Calculated properties

| Formula | Space group | Theory | Result |
|---|---|---|---|
| C2H12N6O8S2Zn | I-42d | HSE06 | calculated smallest direct gap 6.54 eV; calculated electronic band gap E$_{g}$ with SOC included 6.54 eV |
| monoclinic Hg$_{2}$Cr$_{2}$TaS$_{6}$ | C2/m | r2SCAN+rVV10 | magnetic moment per atom 0.00 μ_B/atom |